HSE06 hybrid DFT predicts that Br substituting for O (site 2 of 3) in Pb2ZrTiO6 (space group I4mm) (1 in 18) has a calculated maximum bandgap in the neighbourhood of the Fermi energy of 2.619 eV, a calculated ε(lowest unoccupied) − ε(highest occupied) of 0.000 eV and a highest spin moment of any atom of 0.647 μB. DFT (PBEsol) gives a neutral Li-on-Ti antisite in Li2TiSiO5 (space group P4/nmm) (36-atom cell) a calculated maximum bandgap in the neighbourhood of the Fermi energy of 3.014 eV and a calculated ε(lowest unoccupied) − ε(highest occupied) of 0.000 eV. DFT (PBE) gives chalcopyrite lithium indium telluride (space group I-42d) a calculated maximum bandgap in the neighbourhood of the Fermi energy of 1.388 eV and a calculated ε(lowest unoccupied) − ε(highest occupied) of 1.388 eV. Experiment gives it a band gap of 1.46 eV (chalcopyrite). SCAN predicts that a free-standing 2D crystal of CdSbSe3 has a calculated maximum bandgap in the neighbourhood of the Fermi energy of 1.142 eV and a calculated ε(lowest unoccupied) − ε(highest occupied) of 1.142 eV. DFT (PBEsol) predicts that grattarolaite (Fe3PO7) (remark: not the ground state) has a calculated maximum bandgap in the neighbourhood of the Fermi energy of 0.283 eV. revPBE+D3(BJ) gives a free-standing 2D crystal of Al2SeS a calculated maximum bandgap in the neighbourhood of the Fermi energy of 2.102 eV and a calculated ε(lowest unoccupied) − ε(highest occupied) of 2.102 eV. r2SCAN meta-GGA predicts that rubidium tetrafluoroborate (RbBF4) (space group Cmcm) has a calculated maximum bandgap in the neighbourhood of the Fermi energy of 8.414 eV and a calculated ε(lowest unoccupied) − ε(highest occupied) of 8.414 eV. HSE06 hybrid DFT gives an O_i^0 center in SnGeO4 (space group Cmmm) (24 atoms per supercell) a calculated maximum bandgap in the neighbourhood of the Fermi energy of 2.647 eV and a calculated ε(lowest unoccupied) − ε(highest occupied) of 2.647 eV.